DFT results

Formula & Symmetry & System & Functional & Remark & Result \\
\hline
Ba3SrHf2SeS7 & P1 & - & MACE-MPA-0 (machine-learned potential) & - & aggregate shear-wave velocity VS 1.619 km s⁻¹; Debye temperature (elastic) 171.2 K \\
ThCr2Si2-type Co2SrSi2 & - & - & HSE06 hybrid DFT & - & mean density of states in a window of roughly ±0.2 eV centred on EF 0.204 states/eV per atom \\
WMoVS4 & Cm & - & HSE06 hybrid DFT & not the ground state & magnetic moment 0.4 μB/atom \\
Ta3P5 & Cmcm & - & DFT (PBEsol) & - & ΔEf -0.4 eV atom⁻¹ \\
In2Ga2AsBi3 & Pmm2 & - & PET-OMat-S (machine-learned potential) & metallic, and in good metals electrons carry most of the heat; the lattice part leaves out scattering by electrons, so may be too high & lowest q = 0 optical phonon frequency ν_opt (minus sign if imaginary) 20.95 cm⁻¹; lattice thermal conductivity (κxx + κyy + κzz)/3 at 300 K 2.866 W m-1 K-1; directionally averaged lattice thermal conductivity at 300 K without isotope scattering 2.870 W m-1 K-1 \\
ZnN6 & C2 & - & HSE06 hybrid DFT & - & calculated minimum direct energy gap 5.308 eV \\
W5Ag & Cmmm & +2% biaxial strain in the (001) plane & BLYP & - & mean density of states in a window of roughly ±0.2 eV centred on EF 0.992 states/eV per atom; elastic strain energy 13.58 meV per atom; mean biaxial stress (tension positive) 6.121 GPa \\
In4GaP3Sb2 & R3m & +1.6% biaxial strain in the (11-20) plane & DFT-LDA & - & calculated Eg 0.0 eV \\
CdZnMgSeTe2 & C2 & - & PET-OMat-S (machine-learned potential) & - & atomic volume 31 Å3/atom \\
Ti2TaSiC4 & P3m1 & - & MACE-MPA-0 (machine-learned potential) & - & lowest q = 0 optical phonon frequency ν_opt (minus sign if imaginary) 74.41 cm⁻¹ \\
ordered AlAs0.5Sb0.5 & R3m & - & r2SCAN meta-GGA & - & reciprocal of the direction-averaged inverse hole effective mass 0.256 mₑ \\
ZnAu7 & Fm-3m & - & MS2 & - & ΔEf -0.1 eV atom⁻¹ \\
ZnSnSe2 & R3m & under 1 GPa & r2SCAN+rVV10 & without LO-TO splitting & ω_max(Γ) 251 cm⁻¹ \\
Ga2GeTe & I-42d & - & DFT (PBEsol) & - & ΔEf -0.2 eV atom⁻¹ \\
TlLaSe2 & P63/mmc & - & r2SCAN meta-GGA & - & ΔEf -1.7 eV atom⁻¹ \\
GaNi2Zn & P4/mmm & - & DFT (PBEsol) & - & direction-averaged ρλ 7.115 10⁻¹⁶ Ω m²; in-plane ρλ product 7.072 10⁻¹⁶ Ω m²; ρ × λ parallel to the c axis 7.204 10⁻¹⁶ Ω m²; ν (Hill average) 0.395 \\
VSnHf2O8 & Cmm2 & - & revPBE0 & - & magnetic moment 0.1 μB/atom \\
Pd2GeSb & Pmc21 & - & DFT (PBEsol) & - & lowest q = 0 optical phonon frequency ν_opt (minus sign if imaginary) 59.51 cm⁻¹; electron-phonon coupling strength λ 0.659; mean free path le of conduction electrons at 300 K 4.579 nm \\
MgCa2TeS2 & C2/c & - & r2SCAN meta-GGA & - & average high-frequency dielectric constant 5.274; direction-averaged n(0) 2.296 \\
Pb3Ge5 & R3m & - & PET-MAD-S 1.6 (machine-learned potential) & without LO-TO splitting & ω_max(Γ) 276 cm⁻¹ \\
CaMn2Bi2 & P21/m & - & r2SCAN meta-GGA & not the ground state; doubtful & atomic volume 26 Å3/atom \\
IrLaAs & I41md & biaxially strained by +2% in the (100) plane & DFT (PBEsol) & - & mean density of states in a window of roughly ±0.2 eV centred on EF 0.575 states/eV per atom; elastic strain energy 9.016 meV per atom; mean biaxial stress (tension positive) 3.219 GPa \\
ordered Cd0.5Hg0.5O & P63/mmc & - & r2SCAN meta-GGA & without LO-TO splitting & ω_max(Γ) 724 cm⁻¹ \\
ZnBa2F6 & P-3m1 & - & DFT (PBEsol) & - & lowest q = 0 optical phonon frequency ν_opt (minus sign if imaginary) -66.28 cm⁻¹; average high-frequency dielectric constant 2.773; direction-averaged n(0) 1.665; birefringence Δn (ne − no) -0.001 \\
ordered InSe0.5S0.5 & R3m & in the Y2SeS lattice & DFT (PBEsol) & - & mean density of states in a window of roughly ±0.2 eV centred on EF 0.226 states/eV per atom; average Fermi velocity 5.366 10⁵ m/s \\
TiAu2F6 & P-31m & - & PET-MAD-S 1.6+D3(BJ) (machine-learned potential) & doubtful: the cell is unstable against strain in DFT & K0 85 GPa \\
In2SnS & I-42d & +1.5% biaxial strain in the (001) plane & SOGGA & - & lowest q = 0 optical phonon frequency ν_opt (minus sign if imaginary) 35.16 cm⁻¹ \\
SrCuPb & P63/mmc & - & PET-MAD-S 1.6 (machine-learned potential) & - & ΔEf -0.4 eV atom⁻¹ \\
spinel cadmium aluminate & Fd-3m & +1.5% shear, axes [110] and [001] & DD-PBE0 & - & calculated Eg 5.6 eV \\
AlTiTa2N2 & P4/nmm & - & PET-MAD-S 1.6 (machine-learned potential) & - & C44 119.4 GPa; ν (Hill average) 0.299; polycrystalline longitudinal elastic wave velocity vl 5.602 km s⁻¹; aggregate shear-wave velocity VS 2.997 km s⁻¹; Debye temperature (elastic) 432.4 K \\
NaIn3P2Se2 & P-4m2 & - & HSE06 hybrid DFT & - & calculated Eg 1.6 eV \\
Hf2GaN & R-3m & - & HSE06 hybrid DFT & - & calculated Eg 0.0 eV \\